Calculated properties

Q: What does r²SCAN+U give for orthorhombic Mn3Ba4O10 [Cmce, #64]?
A: The volume per atom is 14.1 Å³/atom.

Q: What does DFT (r2SCAN) give for Mo2O5 [I41/amd]?
A: The volume per atom is 12.8 Å³/atom.

Task: estimate the PBEsol+DMFT at 600 K, paramagnetic result for tetragonal TiLaSrO4 [I4mm, #107] (double counting: following, kelvin: 600).
Answer: Eg (DMFT, paramagnetic) 0.0 eV, correlation-induced mass enhancement calculated with DMFT 2.3, γ_DMFT per f.u. 24.6 mJ/(mol K²), largest screened local moment along one axis from paramagnetic DMFT 0.6 μ_B and largest equal-time local moment ⟨m_z²⟩^(1/2) from dynamical mean-field theory (DMFT) 1.33 μ_B

Task: estimate the r²SCAN+U result for triclinic Co2O5P [P1, #1].
Answer: total magnetic moment per atom 0.00 Bohr magnetons per atom

Task: estimate the hybrid DFT (HSE06) result for rhombohedral TiAl2ZnN4 [R3m, #160].
Answer: volume per atom 10.5 Å³/atom

Task: estimate the DFT (r2SCAN) result for rhombohedral Mo2MgO7 [R-3m, #166].
Answer: theoretical smallest direct gap 4.03 eV

Task: estimate the hybrid DFT (HSE06) result for monoclinic KAsTe2 [C2/c, #15].
Answer: theoretical bandgap 1.52 eV

Task: estimate the HSEsol result for cubic Sr2NF [Fd-3m, #227].
Answer: E_form -1.96 eV/atom